1. Pb3S2Se [P21/m], (010) surface, 8.4 Å film: DFT (PBEsol) ionization potential 4.60 eV
2. Ca1 O6 V2(010) [C2/c, no. 15], 9.8 Å film: DFT (PBEsol) ionization potential 7.81 eV
3. ordered Ga0.2Al0.8As0.6Sb0.4(100) [I-4m2, no. 119], 4.2 Å film: DFT (PBEsol) ionization potential 5.13 eV
4. Ba1 Hg1 K1 Sb1(110) [F-43m, no. 216], 11.6 Å film: r²SCAN+rVV10 ionization potential 3.01 eV